Computed values

[PBEsol] In2AuSb3 (Imm2): compression modulus = 47 GPa
[PET-OMat-S (machine-learned potential)] HfWB (P3m1): modulus of rigidity (Hill average) = 76.54 GPa, aggregate Young's modulus Y (VRH) = 201.9 GPa, elastic modulus C11 = 331.9 GPa, elastic modulus C12 = 109.5 GPa, elastic modulus C13 = 116.4 GPa, elastic modulus C33 = 327.7 GPa
[PBEsol] La3InB (Pm-3m): computed bandgap = 0.00 eV
[PBE] CoNiCu (P3m1): E_f = 0.06 eV per atom